{"formula": "WVSi2C4", "sg": "P3m1", "xc": "SevenNet-0 (machine-learned potential)", "ΔHf [eV/atom]": 0.03}
{"formula": "cubic BaPbMo2O6", "sg": "Fm-3m, No. 225", "xc": "DFT (r2SCAN)", "ΔHf [eV/atom]": -2.15}
{"formula": "monoclinic Sn2Bi2Te5", "sg": "Cm, No. 8", "xc": "DFT (LDA)", "ΔHf [eV/atom]": -0.16}
{"formula": "ZrAl2Si", "sg": "I-4m2", "xc": "MACE-MPA-0 (machine-learned potential)", "ΔHf [eV/atom]": -0.44}
{"formula": "rhombohedral CoNiSn4", "sg": "R-3m, No. 166", "xc": "PET-OMat-S (machine-learned potential)", "ΔHf [eV/atom]": -0.13}
{"formula": "tetragonal Sc3HfCu2", "sg": "P4/mmm, No. 123", "xc": "DFT (LDA)", "ΔHf [eV/atom]": -0.18}
{"formula": "triclinic Hf3Zr3C", "sg": "P1, No. 1", "xc": "DFT (LDA)", "remark": "doubtful: it includes the strain energy of another functional's geometry", "ΔHf [eV/atom]": -0.20}
{"formula": "orthorhombic LuMoN3", "sg": "Ama2, No. 40", "xc": "DFT (PBEsol)", "ΔHf [eV/atom]": -0.94}
{"formula": "trigonal SrBeSbH", "sg": "P3m1, No. 156", "xc": "PET-OMAD-S (machine-learned potential)", "ΔHf [eV/atom]": -0.64}
{"formula": "orthorhombic SrZnO2", "sg": "Cmcm, No. 63", "xc": "DFT (PBEsol)", "ΔHf [eV/atom]": -2.15}
{"formula": "tetragonal PoAlGaTe4", "sg": "I-4, No. 82", "xc": "r2SCAN+D4", "ΔHf [eV/atom]": -0.37}
{"formula": "tetragonal ordered Mg0.25Hg0.25Zn0.5S", "sg": "I-42m, No. 121", "xc": "DFT (r2SCAN)", "ΔHf [eV/atom]": -0.96}